{"formula": "iron monoaluminide (FeAl)", "sg": "Pm-3m", "case": "(110) facet, 8.1 Å film", "xc": "DFT (PBE)", "magnetization M [μB/atom]": 0.70}
{"formula": "B20 manganese monosilicide", "sg": "P213", "experiment": "saturation moment per atom = 0.2 μB (B20, spontaneous moment per Mn; helimagnetic in zero field)", "xc": "DFT-LDA", "magnetization M [μB/atom]": 0.30}
{"formula": "SnMnCl6", "sg": "R3", "case": "two-dimensional crystal, 1 layer", "xc": "DFT (PBE)", "magnetization M [μB/atom]": 0.62}
{"formula": "nickel (Ni)", "case": "(110)-cut slab, about 9 Å thick, with Pt for the outermost Ni", "xc": "DFT (PBE)", "magnetization M [μB/atom]": 0.58}
{"formula": "GaAlCo6Fe4", "sg": "I4/mmm", "xc": "DFT (r2SCAN)", "magnetization M [μB/atom]": 1.70}
{"formula": "(11-20)-oriented AgCo surface", "sg": "R-3m", "case": "6.7 Å film", "xc": "DFT (PBE)", "magnetization M [μB/atom]": 0.88}
{"formula": "MnO", "case": "(001) film, about 11 Å thick", "xc": "DFT-LDA", "remark": "not the ground state", "magnetization M [μB/atom]": 2.37}
{"formula": "cobalt aluminide (CoAl)", "sg": "R-3m", "case": "(10-10) facet, 5.4 Å film", "xc": "DFT (r2SCAN)", "magnetization M [μB/atom]": 0.61}